Simulation summary

| Formula | Case | Functional | Remark | Domain wall formation energy per unit area [mJ/m²] | Activation energy per unit area for moving the entire domain wall one step [mJ/m²] |
|---|---|---|---|---|---|
| 180° domain wall on the (10-10) plane in wurtzite GaN | (10-10) inversion domain boundary, IDB* structure, εxx = εyy = +5% with z ∥ c | HSE06 on r2SCAN+rVV10 geometries | not checked against measurements | 231 | 393.3 |